Computed values

Formula & System & Method & Remark & Result \\
\hline
pristine (001) facet of m-HfO$_2$ & C atom (in C6H15O3Si; bonded to 3 H and C; one of 3 alike) of reacted Si(OEt)4 (split into C6H15O3Si (on Hf and O) and C2H5O (on Hf)), adsorbate coverage of 0.95 per nm² & PBEsol ΔSCF on r²SCAN+rVV10 geometries & not checked against measurements; the surface is metastable, as it has a lower form; other products may be lower & core-level C 1s binding-energy shift (relative to C bonded to 3 H and C in gaseous Si(OEt)4) 0.59 eV \\
hydroxylated α-Al2O3(0001), with 5.1 terminal OH and 5.1 bridging OH per nm² & C atom (bonded to 2 C and N) of intact adsorbed aniline, coverage 0.73 per nm² & r²SCAN ΔSCF on r²SCAN+rVV10 geometries & not checked against measurements; at best metastable, as a reacted form is lower; a bond of the surface opens & core-level C 1s binding-energy shift (relative to C bonded to N and 2 C in gaseous aniline) 0.91 eV; initial-state part of the C 1s shift (relative to C bonded to N and 2 C in gaseous aniline) 1.91 eV; final-state (screening) part of the C 1s shift (relative to C bonded to N and 2 C in gaseous aniline) -1.00 eV \\
hydroxylated wurtzite ZnO(0001), with 5.6 bridging OH per nm² & C atom (bonded to H and 2 C; one of 5 alike) of intact adsorbed aniline, coverage 0.92 per nm² & PBEsol ΔSCF on r²SCAN+rVV10 geometries & not checked against measurements; the slab has an unscreened polarization field; a bond of the surface opens & core-level C 1s binding-energy shift (relative to C bonded to H and 2 C in gaseous aniline, a mean over 5 such atoms) -1.58 eV \\
bare AlN(10-10) & C atom (bonded to H, 2 C and N; one of 2 alike) of intact adsorbed SiH3(NiPr2), coverage 1.08 per nm² & r²SCAN ΔSCF on r²SCAN+rVV10 geometries & not checked against measurements; at best metastable, as a reacted form is lower & core-level C 1s binding-energy shift (relative to C bonded to H, N and 2 C in gaseous SiH3(NiPr2)) 0.06 eV; initial-state part of the C 1s shift (relative to C bonded to H, N and 2 C in gaseous SiH3(NiPr2)) 1.29 eV; final-state (screening) part of the C 1s shift (relative to C bonded to H, N and 2 C in gaseous SiH3(NiPr2)) -1.23 eV \\
bare cubic TaN(100), distorted & C atom (bonded to 2 O and C, and to N of the surface) of intact adsorbed EtCOOH, coverage 0.65 per nm² & r²SCAN ΔSCF on r²SCAN+rVV10 geometries & not checked against measurements; the thin slab distorts; the surface is metastable, as it has a lower form; the slab is probably too thin, so it may be 0.4 eV off; at best metastable, as a reacted form is lower & core-level C 1s binding-energy shift (relative to C bonded to 2 O and C in gaseous EtCOOH, after adding the adsorbate-free surface's work function) -2.75 eV; initial-state part of the C 1s shift (relative to C bonded to 2 O and C in gaseous EtCOOH, after adding the adsorbate-free surface's work function) 0.56 eV; final-state (screening) part of the C 1s shift (relative to C bonded to 2 O and C in gaseous EtCOOH, after adding the adsorbate-free surface's work function) -3.31 eV \\
adsorbate-free Ru(0001) & C atom (in C2H6N; bonded to 3 H and N; one of 2 alike) of the adsorbed product of the step Ti(NMe2)4 → Ti(NMe2)3* + NMe2*, adsorbate coverage of 0.99 per nm² & PBEsol ΔSCF on r²SCAN+rVV10 geometries & not checked against measurements; the product may have lower forms & core-level C 1s binding-energy shift (relative to C bonded to 3 H and N in gaseous Ti(NMe2)4, a mean over 8 such atoms, after adding the adsorbate-free surface's work function) -0.45 eV \\
dimerized Si(100) (2×1) with a monolayer of Br, one on each dimer atom & C atom (in C2H6Al; bonded to 3 H and Al; one of 2 alike) of reacted AlMe3 (split into C2H6AlBr (with Br from the slab, with no bond to the surface) and CH3 (on Si)), adsorbate coverage of 0.85 per nm² & PBEsol ΔSCF on r²SCAN+rVV10 geometries & not checked against measurements; other products may be lower & core-level C 1s binding-energy shift (relative to C bonded to 3 H and Al in gaseous AlMe3) -0.83 eV \\
adsorbate-free Cu(100) & C atom (in C2H6Al; bonded to 3 H and Al) of the adsorbed product of the step AlMe3 → AlMe2* + Me*, adsorbate coverage of 0.99 per nm² & r²SCAN ΔSCF on r²SCAN+rVV10 geometries & not checked against measurements; the product may have lower forms & core-level C 1s binding-energy shift (relative to C bonded to 3 H and Al in gaseous AlMe3, after adding the adsorbate-free surface's work function) -1.59 eV; initial-state part of the C 1s shift (relative to C bonded to 3 H and Al in gaseous AlMe3, after adding the adsorbate-free surface's work function) 0.59 eV; final-state (screening) part of the C 1s shift (relative to C bonded to 3 H and Al in gaseous AlMe3, after adding the adsorbate-free surface's work function) -2.18 eV \\